First-principles data

zircon-type hafnium silicate, Ti_Hf-La_Hf complex, charge +1, spin 1, about C1 symmetry, nucleus: O with 1 Si at 1.64 Å and 1 Hf at 2.07 Å, with the most spin | HSE06 | p contribution to the site's PAW-sphere spin magnetisation 0.514 electrons
aluminum nitride, Ta_Al defect, total magnetic moment 1 μB for q = +1 and 2 μB for q = 0 | DD-r²SCAN + one-dimensional multiphonon theory with HSE06 coupling (remark: the carrier changes its orbital on the way; other routes probably dominate; depends on where the coupling is taken; such values missed their lab check badly, and real capture can be far faster) | electron capture cross section by direct multiphonon emission at 300 K for the defect in charge state +1 1e-20 cm²
the aqueous oxidation of the Si-H bond of Si(SiH3)2(OH)-H (a cluster model of silicon) by H2O2 with HCl, 3 further explicit waters, etchant at 1 mol/L, its parts already together, multistep oxidation | r²SCAN-D4/SMD//B3LYP-D4 (remark: this method missed its lab check) | product-complex free energy at 25 °C, referenced to the free reactants -428.5 kJ/mol
silicon, Cl_i-C_Si complex, N↑ − N↓ equivalent to 1 μB at q = 0 and 0 μB at q = -1, higher-lying local minimum at q = -1 | r²SCAN + one-dimensional multiphonon theory with HSE06 coupling (remark: one charge would lose its carrier to a band; such values missed their lab check badly, and real capture can be far faster) | electron capture cross section by direct multiphonon emission at 300 K for the defect in charge state 0 1.2e-16 cm²
cubic Y2O3 (Ia-3), Ge on Y's site next to Hf on Y's site, charge 0, on the Y site with 6 O at 2.28 Å and the Y site with 6 O at 2.25 to 2.33 Å, atom: Ge with 3 O at 2.00 to 2.05 Å, part of the defect | r²SCAN ΔSCF (remark: such values missed their lab check) | ΔEB(Ge 2p) relative to Ge_Y (q = +1) -1.58 eV | initial-state Ge 2p binding-energy shift with respect to the Ge_Y defect with charge +1 -1.47 eV | Ge 2p XPS shift due to final-state effects (referenced to germanium substituting for yttrium in the +1 charge state) -0.11 eV
HZO (#7), v_O-Sc_Hf complex, polar orthorhombic phase, Hf and Zr in alternate (001) planes, charge 0, spin 1/2, on the O site with 2 Hf and 1 Zr at a mean 2.11 Å, about C1 symmetry, nucleus: O with 2 Zr at 2.05 to 2.16 Å and 1 Hf at 2.10 Å, 4.84 Å from the atom with the most spin | r²SCAN on HSE06 geometries | ¹⁷O quadrupole coupling constant 1.20 MHz | spin density integrated over the atom's Voronoi cell 0.040 electrons
Nb on Ru's site in amorphous Ru50Ti50, mean over sites | RPBE on r²SCAN geometries (remark: not checked against measurements; a learned potential made the glass) | energy of substitution with Nb and Ru chemical potentials taken from the bulk elements 0.67 eV
β-Si3N4(0001) with 6.0 NH2 and 6.0 NH per nm², etch step (*N)2(*NH)Si(NH2) + HBr(g) → (*N)2(*NH)SiBr + NH3(g) (HBr replacing NH2), 1.50 nm² cell | r²SCAN+rVV10 (remark: the saddle covers only a later part of the step) | ΔE_ZPE for the barrier measured from the adsorbed state -0.01 eV
Cu(100) (clean surface), ordered monolayer of the carboxylic acid C12H25NO2 (R-COOH → RCOO* + ½ H2, R = 11-aminoundecyl), surface density 4.51 molecules per nm², 2 in each cell | BEEF-vdW on rev-vdW-DF2 geometries (remark: this kind of calculation missed its lab check; such changes were mostly too negative) | coating-induced work function change -1.35 eV
solid Dy(C5Me5)2(C5HMe4) (C5HMe4 has SMILES Cc1c(C)c(C)[cH-]c1C), molecular crystal, space group P-1, 4 formula units per primitive cell | rev-vdW-DF2 | average dysprosium–carbon bond length 2.647 Å | closest approach of carbon and hydrogen atoms in different molecules 2.49 Å | shortest H···H contact between neighboring molecules 2.09 Å | shortest C···C contact between neighboring molecules 3.37 Å
monoclinic zirconia (#14), F_O-C_O complex, q = 0, S = 1/2, 4-fold and 3-fold coordinated O sites with mean Zr–O distances of 2.21 and 2.09 Å, approximate C1 symmetry | PBEsol on HSE06 geometries (remark: this charge is never the stable one) | total spin population on the C atoms 0.62 electrons | total spin population on the F atoms 0.00 electrons | total spin population on the O atoms 0.23 electrons | total spin population on the Zr atoms 0.14 electrons
reaction RuCp2* → Ru(cyclo[CCHCHCHCH])(Cp)* + H* on Al-terminated RuAl(100) precovered with 6.2 CH3 per nm², surface cell area 1.61 nm² | harmonic transition-state theory on RPBE//rev-vdW-DF2 (remark: may be too fast, as any rise to the separated fragments isn't counted; the reactant is unbound in this method, so this means little) | 200 °C forward rate constant, log10(k/s⁻¹) -4.2 | 300 °C forward rate constant, log10(k/s⁻¹) -1.3 | 400 °C forward rate constant, log10(k/s⁻¹) 0.8